r2SCAN meta-GGA gives an As vacancy near the As-terminated In0.5Ga0.5As(001)/Al2O3 interface (d = 3.8 Å from interface 1 on the In0.5Ga0.5As side, upper In0.5Ga0.5As (001) face with As termination contacting Al2O3, 2×Ga + 2×In coordination) (remark: one site in one model; one charge is only metastable; includes a wider rearrangement of the stack; not converged with the cell's size; the same calculation in HSE06 missed its lab check) a thermodynamic charge transition level ε(+1/-1) referenced to the In0.5Ga0.5As valence band maximum of 0.26 eV and a thermodynamic charge transition level ε(-1/-2) referenced to the In0.5Ga0.5As valence band maximum of 0.54 eV.